PBE gives rhombohedral ordered Ge0.75Si0.25 (R-3m, rhombohedral) a computed bandgap of 0.3 eV.
r2SCAN predicts that rock salt AgCl (Fm-3m, cubic) (initial space group P21/m) has a ΔH_f of -0.6 eV per atom. As measured, AgCl (Fm-3m) has a formation enthalpy of -127 kJ/mol (298 K).
SevenNet-l3i5 (machine-learned potential) gives orthorhombic gallium vanadium oxide GaVO4 (Cmmm, orthorhombic) a volume per atom of 10 A^3/atom.
PBE+U predicts that rhombohedral barium manganese rhenium oxide Ba4MnRe2O12 (R-3m, rhombohedral) has a maximum atom-resolved spin moment of 4.570 Bohr magnetons.